rhenium adatom on copper (100) by r2SCAN+rVV10 (remark: this method missed its lab check on barriers; functionals disagree on its spin) => adatom migration barrier for hopping in the most favourable direction 0.700 eV, surface exchange barrier 0.674 eV
a single Ga adatom on Ir(100) by PBEsol (remark: the same calculation in r2SCAN+rVV10 missed its lab check on barriers) => adatom migration barrier for hopping in the most favourable direction 0.881 eV, surface exchange barrier 1.634 eV